{"formula": "MnTa5(110)", "sg": "P4/mmm", "case": "MnTa5 termination above MnTa5", "xc": "r2SCAN", "surface energy [J/m²]": 2.71}
{"formula": "WZnF6(01-12)", "sg": "R-3", "case": "a half-occupied layer of F termination above 2 F and ZnW", "xc": "r2SCAN+U", "surface energy [J/m²]": 0.33}
{"formula": "SrMn3P3O12(011)", "sg": "Imma", "case": "a half-occupied layer of MnO4 termination above 2 Mn", "xc": "r2SCAN+U", "surface energy [J/m²]": 1.03}
{"formula": "Zn3Au2Rh(100)", "sg": "P4/mmm", "case": "a half-occupied layer of Zn termination above RhAu2", "xc": "r2SCAN", "surface energy [J/m²]": 1.37}
{"formula": "NbSc2(001)", "sg": "C2/m", "case": "Sc termination above ScNb", "xc": "r2SCAN", "surface energy [J/m²]": 1.69}
{"formula": "Ni11Zn2O13(011)", "sg": "Immm", "case": "a half-occupied layer of Ni termination above O, Ni, O, Zn, O, Ni, O, Ni, O, Ni, O and Ni", "xc": "r2SCAN+U", "surface energy [J/m²]": 1.31}
{"formula": "Hg2GeO4(111)", "sg": "Fddd", "case": "Hg termination above O", "xc": "r2SCAN", "surface energy [J/m²]": 0.71}
{"formula": "Ga2Ba2SiO7(100)", "sg": "P2_1", "case": "a half-occupied layer of Ba termination above O", "xc": "r2SCAN", "surface energy [J/m²]": 0.99}
{"formula": "Mn3Ba2Sb2O2(101)", "sg": "I4/mmm", "case": "a half-occupied layer of MnO termination above Sb", "xc": "r2SCAN", "surface energy [J/m²]": 0.82}
{"formula": "Al8Cu4Er(110)", "sg": "I4/mmm", "case": "a half-occupied layer of ErCu2 termination above 2 Al", "xc": "r2SCAN", "surface energy [J/m²]": 1.51}
{"formula": "AgCuGa2O4", "sg": "P-6m2", "case": "(11-20) surface, ending in AgCuGa2O4 over AgCuGa2O4", "xc": "r2SCAN", "surface energy [J/m²]": 1.14}
{"formula": "U2N2Se(0001)", "sg": "P-3m1", "case": "a half-occupied layer of Se termination above U", "xc": "r2SCAN", "surface energy [J/m²]": 1.05}